When the neutral point defect C_i in Al3Hf4 (space group Cmmm) (periodic cell with 28 atoms) is calculated with GGA-PBEsol, the density of states within about 0.4 eV of the Fermi energy is 0.530 states/eV per atom.
We ran r²SCAN on a neutral Au-on-Al antisite (site 2 of 3) in Sr2MgAu3Al4 (space group P-4m2) (30-atom cell) and found that its density of states within about 0.4 eV of the Fermi energy is 0.468 states/eV per atom.
When the point defect I_Te (site 1 of 2) in Pt3SSe3Te2 (space group P1) (site fraction 1/8) is calculated with OFR2, the density of states within about 0.4 eV of the Fermi energy is 0.330 states/eV per atom.
When the point defect Mo_Al in L12 Al3Ti (site fraction 1/24) is calculated with HSE06, the density of states within about 0.4 eV of the Fermi energy is 0.391 states/eV per atom.
When V4W5 (space group I4/mmm) is calculated with GGA-PBEsol, the density of states within about 0.4 eV of the Fermi energy is 0.795 states/eV per atom.
We ran GGA-PBEsol on a neutral H interstitial in Hf6ZrN7 (space group C2/m) (42-atom cell) (remark: doubtful: it relaxed to a cell whose proportions differ from the given one's by over 8%) and found that its density of states within about 0.4 eV of the Fermi energy is 0.297 states/eV per atom.
When the point defect Al_Ge (next to 4 Co) in Co3Ge4RuSr2 (space group C222) (site fraction 1/12) is calculated with r²SCAN, the density of states within about 0.4 eV of the Fermi energy is 0.537 states/eV per atom.
We ran GGA-PBEsol on Pd2Zn3 (space group R-3m) (remark: doubtful) and found that its density of states within about 0.4 eV of the Fermi energy is 0.217 states/eV per atom.
When the point defect Ti_Zr (site 1 of 2) in Hf3N8TaZr4 (space group R-3m) (site fraction 1/8) is calculated with r²SCAN+SOC, the density of states within about 0.4 eV of the Fermi energy is 0.336 states/eV per atom.
When a neutral Sr vacancy in Sr2Au6AgZn (space group C2/m) (30-atom cell) is calculated with GGA-PBEsol, the density of states within about 0.4 eV of the Fermi energy is 0.343 states/eV per atom.
We ran WC on Mn2Co4SiGe (space group P4/mmm) and found that its density of states within about 0.4 eV of the Fermi energy is 0.386 states/eV per atom, its spin polarization near the Fermi level is 62.88 % and its largest local magnetic moment (spin contribution) is 2.948 μB.
We ran HISS on the neutral point defect Al_Cu in AlCuTi (space group P-6m2) (periodic cell with 36 atoms) and found that its density of states within about 0.4 eV of the Fermi energy is 0.430 states/eV per atom.
When Ta2W3Mo4 (space group P-3m1) is calculated with r²SCAN, the density of states within about 0.4 eV of the Fermi energy is 0.390 states/eV per atom.
When the point defect Ga_Pb in Pb6SrY (space group Fm-3m) (site fraction 1/24) is calculated with r²SCAN, the density of states within about 0.4 eV of the Fermi energy is 0.413 states/eV per atom.
We ran GGA-PBEsol on CoPt6Ni5 (space group Cmmm) and found that its density of states within about 0.4 eV of the Fermi energy is 1.397 states/eV per atom, its spin polarization near the Fermi level is -38.79 %, its modulus of rigidity (Hill average) is 109.3 GPa, its Hill-averaged Young's modulus is 286.7 GPa, its largest local magnetic moment (spin contribution) is 1.983 μB and its ν_VRH is 0.311.
We ran r²SCAN on the neutral point defect V_N (next to 3 Mo and 1 W) in MoN6Ta2W3 (space group P3m1) (periodic cell with 48 atoms) and found that its density of states within about 0.4 eV of the Fermi energy is 0.530 states/eV per atom.